Simulation summary

* monoclinic-phase HfO2(-111) with no adsorbates, reaction WF5* → WF4* + F* (further dissociation; following WF6 → WF5* + F*; the grafted W is bonded to two O of the surface), 1.31 nm² simulation cell: r2SCAN+rVV10 (remark: the saddle may be that of another motion) d(W–F) at the TS (bond cleaved) 3.84 Å, lower bound on the imaginary frequency of the transition state 66 cm^-1
* F-covered W(110) (0.9 F atoms per nm² on the terrace), etch step *WOF + *F → WOF2(g) (the W is an adatom, and takes F from the terrace), in-plane supercell area: 1.13 nm2: r2SCAN+rVV10 W-F separation at the saddle point (bond formed in the reaction) 2.80 Å, lower bound on the imaginary frequency of the transition state 80 cm^-1